Simulation summary

- amorphous SiO2 with 4.1 OH per nm², reaction O-H* + LaCp3 → O-La(C5H5)2* + CpH (LaCp3 = tris(cyclopentadienyl)lanthanum) at a full inhibitor layer of (dimethylamino)trimethylsilane (bound by SiMe3(NMe2) + H* → SiC3H9* + C2H7N; 2.8 per nm²), 1.45 nm² cell: rev-vdW-DF2//r²SCAN+rVV10 (remark: not checked against measurements; one patch of a glass that a learned potential made; the slab has a lower form) reaction energy (from the separated reactants to the separated products) 0.76 eV
- clean Ta(110) surface, reaction Ru(EtCp)2 → C14H17Ru* + H* (by C-H scission; Ru(EtCp)2 = bis(ethylcyclopentadienyl)ruthenium), in-plane cell area 1.23 nm²: RPBE//r²SCAN+rVV10 (remark: not checked against measurements) reaction energy (from the separated reactants to the adsorbed products) -1.58 eV
- a-HfO2 (6.7 OH/nm²), reaction HfCl4 → HfCl3* + Cl* at a full inhibitor layer of dichlorodimethylsilane (bound by SiMe2Cl2 + H* → SiC2H6Cl* + HCl; 3.3 per nm²), less one molecule per cell,, in-plane cell area 1.19 nm²: rev-vdW-DF2//r²SCAN+rVV10 (remark: not checked against measurements; one patch of a glass that a learned potential made) reaction energy (from the separated reactants to the adsorbed products) -0.60 eV
- bare Pt(111), reaction C4H10O3P* + H2O → BuPO3H2 + OH* at a full inhibitor layer of butylphosphonic acid (bound by BuPO3H2 → PC4H10O3* + ½ H2; 4.8 per nm²), 1.67 nm² cell: RPBE//r²SCAN+rVV10 (remark: r2SCAN+rVV10 missed its lab check on layers' densities and losses; other bonds change too) reaction energy (from the separated reactants to the separated products) 0.60 eV, desorption energy of the gaseous product -0.48 eV
- bare Ru(10-10), reaction MoOCl4 → MoOCl3* + Cl*, 0.92 nm² cell: rev-vdW-DF2//r²SCAN+rVV10 (remark: not checked against measurements; its electronic state is in doubt; other bonds change too; r2SCAN+rVV10's magnetism here may be an artefact) reaction energy (from the separated reactants to the adsorbed products, with the surface annealed) -6.70 eV
- native oxide of Co metal (wurtzite CoO(0001) model, 5.7 bridging OH groups per nm²), reaction O-H* + MoO2Cl2 → O-MoO2Cl* + HCl at a full inhibitor layer of 3-hexyne (bound by hexyne + H* → C6H11*; 2.8 per nm²), less one molecule per cell,, in-plane cell area 1.40 nm²: r²SCAN+rVV10 (remark: not checked against measurements; other bonds change too) reaction energy (from the separated reactants to the adsorbed products) -1.80 eV, reaction energy (from the separated reactants to the separated products) -1.69 eV
- amorphous WO3 with 4.1 OH per nm² (a model of tungsten's native oxide), carrying the product of O-H* + Ru(dmbd)(CO)3 → O-Ru(CO)3(dmbd·H)*, reaction Ru(CO)3(dmbd·H)* + H2 → RuH(CO)3(dmbd·H)* + H* (with that H on an atom that held the fragment), in-plane cell area 1.46 nm²: r²SCAN+rVV10 (remark: not checked against measurements; a product has no bond to the surface, and might desorb; one patch of a glass that a learned potential made; other bonds change too) reaction energy (from the separated reactants to the adsorbed products) -0.06 eV
- pristine cubic TaN(100), distorted, reaction RuCpEt(CO)2 → RuC9H10O2* (in which its C bonds to the surface's N; RuCpEt(CO)2 = dicarbonyl(cyclopentadienyl)(ethyl)ruthenium), in-plane cell area 1.54 nm²: optB88-vdW//r²SCAN+rVV10 (remark: not checked against measurements; a structure isn't fully relaxed; its electronic state is in doubt; the ideal slab's distortion is peculiar to this cell) reaction energy (from the separated reactants to the adsorbed products, with the surface annealed) -2.50 eV
- clean Cu(111) surface, reaction Si(OH)(OtBu)3 → C12H27O4Si* + H* (by O-H scission; Si(OH)(OtBu)3 = tris(tert-butoxy)(hydroxy)silane), in-plane cell area 1.48 nm²: optB88-vdW//r²SCAN+rVV10 (remark: not checked against measurements) reaction energy (from the separated reactants to the adsorbed products, with the surface annealed) -1.46 eV
- bare amorphous Al2O3, reaction Ru(EtCp)2 → Ru(EtCp)* + EtCp* (Ru(EtCp)2 = bis(ethylcyclopentadienyl)ruthenium) at a full inhibitor layer of aniline (bound by aniline → C6H6N* + H*; 2.7 per nm²), less one molecule per cell,, 1.11 nm² cell: optB88-vdW//r²SCAN+rVV10 (remark: not checked against measurements; one patch of a glass that a learned potential made) reaction energy (from the separated reactants to the adsorbed products) 1.91 eV
- amorphous Ta2O5 (4.7 OH per nm²) that has undergone O-H* + MoOCl4 → O-MoOCl3* + HCl, reaction MoOCl3* + H2 → MoHOCl2* + HCl, in-plane cell area 1.27 nm²: ωB97M-V//r²SCAN+rVV10 (remark: not checked against measurements; one patch of a glass that a learned potential made; the precursor's own reaction is doubtful; the slab has a lower form) reaction energy (from the separated reactants to the adsorbed products) 0.44 eV, reaction energy (from the separated reactants to the separated products) 0.73 eV, desorption energy of the gaseous product 0.30 eV
- clean W(110) surface, reaction MoO2Cl2 → MoOCl2* + O* at a full inhibitor layer of aniline (bound by aniline → C6H6N* + ½ H2; 2.7 per nm²), in-plane cell area 1.48 nm²: optB88-vdW//r²SCAN+rVV10 (remark: not checked against measurements; other bonds change too) reaction energy (from the separated reactants to the adsorbed products) -2.66 eV